Calculated properties

Formula & System & Theory & Remark & Result \\
\hline
polar orthorhombic (Pca21) Hf0.5Zr0.5O2 with S on 3.12% of the anion sites & stress-free, one quasi-random Hf16Zr16O62S2 cell & HSE06 & not checked against measurements & computed VBM–CBM gap (counting any defect levels) 3.9 eV \\
Gd-doped layered hexagonal Al0.83Sc0.17N (12.5% of cation sites, layers held flat) & stress-free, one quasi-random Al34Sc8Gd6N48 cell & HSE06 on r2SCAN+rVV10 geometries & this method missed its lab check; 4f levels left out & computed VBM–CBM gap (counting any defect levels) 2.7 eV \\
anion-substituted WZ AlN ([P] = 2.08% of anions) & stress-free, Al48PN47 cell & LDA & the same calculation in HSE06 missed its lab check & computed VBM–CBM gap (counting any defect levels) 3.6 eV \\
polar Pca2₁ HfO2 containing Sr on 3.12% of cation sites together with compensating O-site vacancies on 1.56% of O sites & stress-free, one quasi-random Hf31SrO63 cell, uniform polarization reversal through the tetragonal structure & HSE06 on r2SCAN+rVV10 geometries & - & computed VBM–CBM gap (at the transition state) 5.5 eV \\